Computed values

formula, space group, functional, formation energy [eV/atom]
Sc4RhSn4, C2/m, r²SCAN, -0.7